Computed values

[r2SCAN+rVV10] rhombohedral sodium yttrium chloride [No. 148] (remark: without LO-TO splitting): maximum zone-center phonon frequency (no LO-TO splitting) = 276 cm⁻¹
[r2SCAN+rVV10] SrS4O13 [C2/c] (remark: without LO-TO splitting): maximum zone-center phonon frequency (no LO-TO splitting) = 1417 cm⁻¹
[r²SCAN] cubic K4 O18 Si3 Ta4 [No. 215] (remark: without LO-TO splitting): maximum zone-center phonon frequency (no LO-TO splitting) = 1089 cm⁻¹
[r2SCAN+rVV10] orthorhombic N1 O2 Re1 [No. 63] (remark: without LO-TO splitting): maximum zone-center phonon frequency (no LO-TO splitting) = 1223 cm⁻¹